Compound & Space group & Case & Functional & Remark & Result \\
\hline
amorphous indium gallium oxide with an atomic In:Ga ratio of 2:1 & - & O atom (bonded to 2 In and 1 Ga; 2.89 Å from the defect) at interstitial H (charge -1; as a hydroxyl; nearest metals Ga at 2.5 Å, In at 2.6 Å, In at 2.7 Å, Ga at 2.8 Å and In at 3.5 Å) & HSE06 on r²SCAN geometries & such values missed their lab check; a learned potential made the glass; it may ionize in a larger cell; metals trap two of the electrons, and in HSE06 such forms are almost never as stable as charge +1 & quadrupole coupling C_Q of ¹⁷O 6.11 MHz \\
VN & P-6m2 & nickel diffusion by exchange with a vacancy, on N's site, paired with a vacancy of N & r²SCAN & - & Bader charge of Ni (in the lowest state) -1.07 e; magnetic moment of Ni (in the lowest state) 0 μB; relaxation volume (in the lowest state) 9.5 Å³; shortest Ni-N distance (in the lowest state) 1.96 Å; shortest Ni-V distance (in the lowest state) 2.07 Å \\
gas-phase dissociative ionization e⁻ + SiF2(NMe2) → SiF2 + NMe2⁺ (rearranged) + 2 e⁻ & - & - & B2GP-PLYP-D3(BJ)//ωB97X-D3(BJ) & not checked against measurements & thermochemical threshold energy at 0 K 7.84 eV \\
HCl/a-Al₂O₃ (coverage 7.2 nm⁻², clean starting surface) & - & 1.11 nm² cell & HSE06//r²SCAN+rVV10 & a rebuilt layer, which a real surface needn't reach; one patch of a glass that a learned potential made & shift of the vacuum level from the unmodified surface (against the potential deep in the slab) 1.05 eV \\